First-principles data

unimolecular decomposition of SiH₄(g) to SiH₃(g) and H(g); r2SCAN-D4//ωB97X-D3(BJ) (remark: not checked against measurements); D_0: 3.71 eV
formation of W(SiF₃)F₅ from WF₆ and SiF₂ via gas-phase insertion; r2SCAN-D4//ωB97X-D3(BJ) (remark: the same calculation in ωB97M-V missed its lab check on transition metals' reaction enthalpies); enthalpy change of the reaction at 298 K: -111.4 kJ/mol
freestanding (1̄11)-oriented monoclinic HfO₂ (P21/c) thin film with a thickness of 5 cation layers, each surface carrying 4 added H₂O per 44 Å²; one-shot HSE06 on r2SCAN+rVV10 orbitals and geometries (remark: this method missed its lab check; some molecules are loosely bound and turn easily; sensitive to the arrangement of H; the k-mesh can miss a band edge); IP (bulk VBM, higher-vacuum-level side): 6.21 eV; E_vac − E_VBM(bulk) on the side with the lower vacuum level: 6.15 eV
a vacancy of Se beside a vacancy of Se across the layer in free-standing monolayer 2H-MoSe2; rev-vdW-DF2 (remark: such values missed their lab check); ε(0/-) − E_v: 1.31 eV; E_c − ε(0/-): 0.19 eV; ε(0/-1) vs. vacuum: -4.23 eV
N dangling bond with three Ga back bonds close to the interface of Al₂O₃ on (0001) GaN, N-face GaN(0001̄)/Al₂O₃, interface no. 2, 1.2 Å on the GaN side; r²SCAN (remark: one site in one model; the same calculation in HSE06 failed its lab check on Si and SiC); E_t − E_v (0/-1), GaN: 0.75 eV
the gas-phase ion-pair formation e⁻ + PCl2(SMe) → PCl2⁺ + SMe⁻ + e⁻; r2SCAN-D4//ωB97X-D3(BJ) (remark: not checked against measurements); thermochemical onset at 0 K: 9.53 eV
cyclo[CCCH₂CH₂CCHCH₂CH₂]* → cyclo[CCCH₂CH₂CHCCH₂CH]* + H* on Ir(211); rev-vdW-DF2 (remark: this method missed its lab check); E_TS − E_IS, with the adsorbed reactant as initial state: 0.73 eV
isolated neutral Ni–Mo atom pair, lowest state identified, atoms colliding head-on, vs. initial relative kinetic energy; scalar-relativistic PBE0 (remark: not checked against measurements); minimum approach distance at an energy of 1000 eV: 0.602 angstrom; minimum approach distance at an energy of 3000 eV: 0.424 angstrom